ωB97M-V//ωB97X-D3(BJ) run on the gas-phase protolysis Cu(acac)2 + HCOOH → Cu(HCOO)(acac) + Hacac, Hacac: acetylacetone (enol), acac: acetylacetonate finished: Eckart tunneling factor at the highest transition state (100 °C) = 1, Eckart tunneling factor at the highest transition state (200 °C) = 1, Eckart tunneling factor at the highest transition state (300 °C) = 1, Eckart tunneling factor at the highest transition state (400 °C) = 1
HISS run on zincite (ZnO), nitrogen substitutional on oxygen, net magnetization 2 μB (q = +1), 1 μB (q = 0) (remark: one charge is never the lowest (negative U); such values missed their lab check) finished: emission width at 0 K (electron capture at charge +1) = 0.48 eV
HSE06-D3(BJ)//r2SCAN+rVV10 run on GaF3(01-12) plus one GaF3 unit, reaction Ga* + F* + HCl(g) → GaCl* + HF(g) at the added Ga atom (originally bonded to 6 F), 2.01 nm² surface cell (remark: not checked against measurements) finished: reaction energy of the ligand's uptake = -0.41 eV
TASK run on V_O near an interface of Hf0.5Zr0.5O2/SiO2/Si(001), a-SiO2 on the top Si(001) face, 2.2 Å into the SiO2 from interface 1, site coordination 2 Si (remark: one site in one model; not converged with the cell's size; the same calculation in HSE06 missed its lab check) finished: effective correlation energy U (charge +1) = 1.12 eV
r2SCAN+rVV10 run on SiMe3F adsorbed on α-cristobalite SiO2(101) with 2.4 OSiMe3 and 2.4 OH per nm², coverage 0.61 per nm², intact (remark: distant slab atoms move, so it may depend on the cell's size; one of several forms of this termination) finished: deformation energy of the surface = 0.15 eV, deformation energy of the adsorbate = 0.02 eV, interaction energy of the deformed adsorbate and surface = -0.61 eV, nonlocal dispersion term of the adsorption energy = -0.42 eV
r2SCAN on PBEsol geometries run on Al (space group Fm-3m), 1/2⟨110⟩ edge dislocation with an N interstitial, b = 1/2⟨110⟩, ξ ∥ ⟨112⟩, (111) glide plane, defect repeated periodically every 9.8 Å along the line (remark: this method missed its lab check) finished: binding energy to the dislocation (positive if they attract) = 0.47 eV
ωB97M-V//ωB97X-D3(BJ) run on gaseous Hf(NMe2)4, name: tetrakis(dimethylamido)hafnium (TDMAH) finished: N 2p share of the orbital emptied by vertical ionization = 74 %, H 1s share of the orbital emptied by vertical ionization = 18 %, root-mean-square radius of the orbital emptied by vertical ionization = 2.2 Å
PBEsol on HSE06 geometries run on diamond cubic Si, complex formed by substitutional aluminum and substitutional boron, charge -1, spin 1/2, about C3v symmetry, nucleus: Si with 4 Si at 2.36 to 2.37 Å, 5.75 Å from the atom with the most spin, mean of 3 alike (remark: probably depends on the cell's size; the isotropic part lacks core polarization) finished: isotropic ²⁹Si hyperfine coupling a = -3.06 MHz, axial ²⁹Si hyperfine coupling b (A∥ = a + 2b) = -1.29 MHz
B3LYP-D4/C-PCM run on the transition state in the aqueous cleavage of the Si-N bond of Si(CH3)3-NHSiH3 (a cluster model of SiCN) by water (helped by H3PO4), 3 further explicit waters, etchant at 1 mol/L, direct path with no adduct; at this point: Si-O forms, Si-N breaks and H transfer finished: Si-N distance (bond to the leaving group) = 2.733 Å, magnitude of the imaginary frequency = 90 cm-1, Si-O distance (forming bond) = 1.828 Å, angle between the forming bond and the bond to the leaving group = 178 degrees
CCSD(T)//ωB97X-D3(BJ) run on the gas-phase dissociative electron attachment e⁻ + S(OH)2 → S(OH)⁻ + OH (remark: not checked against measurements) finished: thermochemical threshold energy at 0 K = 1.52 eV
r2SCAN run on MgO (space group Fm-3m), phosphorus substitutional on oxygen, net magnetization 0 μB (q = +5), 1 μB (q = +4) (remark: it has rearranged away from the named sites; one charge is never the lowest (negative U); an unsure charge correction; the carrier changes its orbital on the way; one vibration describes it poorly; such barriers missed their lab check, and real ones can be far lower) finished: Marcus capture barrier (electron capture at charge +5) = 0.45 eV, classical capture barrier from the configuration-coordinate curves (hole capture at charge +4) = 0.56 eV, Marcus capture barrier (hole capture at charge +4) = 0.19 eV
r2SCAN run on amorphous In-Zn mixed oxide with a molar In-to-Zn ratio of 2:1, O atom (bonded to 3 In; 3.87 Å from the defect) at an O vacancy holding two H (charge 0; as two H on metals; the missing O was bonded to 4 In; nearest metals In at 2.1 Å, In at 2.2 Å, In at 2.7 Å, In at 3.0 Å and In at 3.5 Å) (remark: such values missed their lab check; a learned potential made the glass; the structure isn't a minimum in HSE06) finished: quadrupole coupling C_Q of ¹⁷O = 2.58 MHz, field-gradient asymmetry η = 0.63
r2SCAN run on interstitial H near the interface of Al2O3 on 4H-SiC(0001), 2.5 Å into the 4H-SiC from interface 1, the Si face, (0001), of 4H-SiC against Al2O3, bonded to 1 C + 1 Si at charge +1, bonded to 3 Si at charge -1 (remark: one site in one model; its depth differs with its charge; the same calculation in HSE06 missed its lab check) finished: effective correlation energy U (charge 0) = -1.43 eV
optB88-vdW//rev-vdW-DF2 run on the reaction Al(C2H5)3F* → Al(C2H5)2F* + C2H5* on Al/Rh-terminated RhAl(110) (remark: this method puts whole depositions too far uphill; a bond is so stretched that an adsorbate may be little more than its pieces) finished: reaction energy (each species adsorbed separately) = -0.51 eV
r2SCAN+rVV10 run on SrCp2 adsorbed on bare Cu(111), adsorbed without dissociation, 1.14/nm² (remark: this method missed its lab check) finished: adsorption energy (negative if bound) = -1.41 eV
ωB97M-V//ωB97X-D3(BJ) run on GeCl4⁻ formation from gaseous GeCl4(NH3) by electron-induced dipolar dissociation with loss of NH3⁺ (remark: not checked against measurements) finished: thermochemical threshold energy at 0 K = 8.33 eV
ωB97M(2) with measured sublimation enthalpies and rev-vdW-DF2's formation energy of the solid run on reaction Co(acac)2(g) + 2/3 Si3H8(g) → CoSi2(s) + 3 C2H2(g) + 4 CO(g) + 20/3 H2(g), acac: acetylacetonate (remark: the same calculation in ωB97M-V missed its lab check) finished: reaction enthalpy at 298 K = 8.75 eV
transition-state theory on rev-vdW-DF2//r2SCAN+rVV10 run on W native oxide, modeled as a-WO3 with 4.1 OH/nm², MoCl5 adsorbed on a full inhibitor layer of bis(dimethylamino)dimethylsilane (bound by SiMe2(NMe2)2 + 2 H* → SiC4H13N* + C2H7N; 2.0 per nm²), less one molecule per cell,, 1.46 nm² supercell (remark: not checked against measurements; one patch of a glass that a learned potential made; with estimated vibrations) finished: Arrhenius activation energy of molecular desorption (400 °C) = 1.50 eV, log10 of the rate constant of molecular desorption in s⁻¹ (250 °C) = 2.8, log10 of the rate constant of molecular desorption in s⁻¹ (400 °C) = 6.1, log10 of the rate constant of molecular desorption in s⁻¹ (550 °C) = 8.1
r2SCAN+rVV10 run on BaF2(111), reaction Ba* + F* + Hacac(g) → Ba(acac)* + HF(g) at a top Ba atom (originally bonded to 7 F), 1.48 nm² cell (remark: not checked against measurements) finished: reaction energy of the ligand's uptake = 0.26 eV
a collision-limit estimate on PBE0-D3(BJ) run on gas-phase reaction MgCl(NH2) → MgCl + NH2 (remark: not checked against measurements) finished: log10 of an upper bound on the high-pressure rate constant in s⁻¹ (200 °C) = -18.9, log10 of an upper bound on the high-pressure rate constant in s⁻¹ (300 °C) = -12.6, log10 of an upper bound on the high-pressure rate constant in s⁻¹ (400 °C) = -8.2
ωB97M-V//ωB97X-D3(BJ) run on gas-phase electron-impact dissociative ionization ICN + e⁻ → N⁺ + CI + 2e⁻, parent molecule: cyanogen iodide finished: thermochemical threshold energy at 0 K = 22.92 eV
r2SCAN+rVV10 run on lone W ad-atom on Mo(110) finished: distance to the nearest Mo atom (at the easiest hop's saddle) = 2.35 Å, height above the clean surface's outermost atom (at the easiest hop's saddle) = 1.83 Å, Bader charge (at the easiest hop's saddle) = -0.18 e, magnitude of its Hirshfeld spin moment (at the easiest hop's saddle) = 0.00 μB
binary-encounter-Bethe (BEB) theory on Hartree-Fock orbitals with an ωB97M-V threshold run on gaseous SiMe2Et, name: ethyldimethylsilicon (remark: not checked against measurements) finished: peak total electron-impact ionization cross section = 15.1 Å², electron energy at the peak of the ionization cross section = 69 eV
HISS run on V_O near the orthorhombic Hf0.5Zr0.5O2(100)/amorphous SiO2 interface, in orthorhombic Hf0.5Zr0.5O2, 1.8 Å from interface 1, at a mixed 2Hf/1Zr coordinated site (remark: one site in one model; one charge is only metastable; the defect moves or rebonds away from this site; the same calculation in HSE06 missed its lab check) finished: transition level above valence band of orthorhombic Hf0.5Zr0.5O2 (+2/+1) = 6.71 eV
ωB97M(2) with measured sublimation enthalpies and rev-vdW-DF2's formation energy of the solid run on the reaction 2 Co(tmeda)Cl2(g) + SiHCl3(g) + 3 H2(g) → Co2Si(s) + 2 tmeda(g) + 7 HCl(g), tmeda: tetramethylethylenediamine (remark: the same calculation in ωB97M-V missed its lab check) finished: reaction enthalpy at 298 K = 3.95 eV
r2SCAN+rVV10 run on hydroxylated (-111) face of monoclinic-phase HfO2 bearing 2.3 terminal and 2.3 bridging OH groups per square nanometer, C atom (bonded to 2 H, O and C; one of 3 alike) of intact adsorbed (3-aminopropyl)triethoxysilane, adsorption density 0.76 nm⁻² (remark: partly dissociated, with a bond stretched by over 18%; a bond of the surface opens) finished: shortest bond length C-H = 1.09 Å, longest bond length C-H = 1.11 Å, bond length C-O = 1.41 Å, bond length C-C = 1.51 Å, height above the adsorbate-free surface's top heavy atom = 1.4 Å
r2SCAN+rVV10 run on Ir(111) whose terrace holds 3.9 F atoms per nm², etch step *IrF4 + *F → IrF5(g) (the Ir is an adatom, and takes F from the terrace), 1.02 nm² surface cell (remark: not checked against measurements) finished: activation barrier = 0.73 eV, reverse barrier (from the adsorbed products) = 0.46 eV
CCSD(T)//ωB97X-D3(BJ) run on gas-phase ion-pair formation e⁻ + GeH2(vinyl) → GeH2⁻ + C2H3⁺ + e⁻ (remark: not checked against measurements) finished: thermochemical threshold energy at 0 K = 10.12 eV
transition-state theory on r2SCAN-D4//PBE0-D3(BJ) run on gas-phase reaction SiH2(NHtBu)2 → SiH(NHtBu) + tBuNH2 (remark: not checked against measurements) finished: log10 of the high-pressure rate constant in s⁻¹ (200 °C) = -17.0, log10 of the high-pressure rate constant in s⁻¹ (300 °C) = -11.6, log10 of the high-pressure rate constant in s⁻¹ (400 °C) = -7.9
LDA run on (Be, Zr)-codoped w-GaN with Be on 16.7% and Zr on 16.7% of cation sites, stress-free, Ga32Be8Zr8N48 SQS supercell, one configuration, monodomain (remark: not checked against measurements) finished: elastic constant C11 = 304 GPa, elastic constant C12 = 141 GPa, elastic constant C13 = 126 GPa, elastic constant C33 = 283 GPa, elastic constant C44 = 84 GPa
r2SCAN run on TaPd2 (space group Immm) (remark: not checked against measurements) finished: Fermi surface area summed over both spins = 32.0 Å⁻², mean Fermi velocity = 6.02 ×10⁵ m/s, density of states at the Fermi level = 0.577 states/(eV atom)
transition-state theory on r2SCAN+rVV10 run on amorphous TiO2 film surface with an areal OH density of 4.1/nm², H2O adsorbed on a full inhibitor layer of (dimethylamino)trimethylsilane (bound by SiMe3(NMe2) + H* → SiC3H9* + C2H7N; 3.4 per nm²), 1.46 nm² supercell (remark: this method missed its lab check on layers' densities and losses; one patch of a glass that a learned potential made) finished: Arrhenius activation energy of molecular desorption (250 °C) = 0.36 eV, log10 of the prefactor of molecular desorption in s⁻¹ (250 °C) = 15.1, log10 of the rate constant of molecular desorption in s⁻¹ (150 °C) = 10.8, log10 of the rate constant of molecular desorption in s⁻¹ (250 °C) = 11.7, log10 of the rate constant of molecular desorption in s⁻¹ (350 °C) = 12.2, log10 of the rate constant of molecular desorption in s⁻¹ (450 °C) = 12.6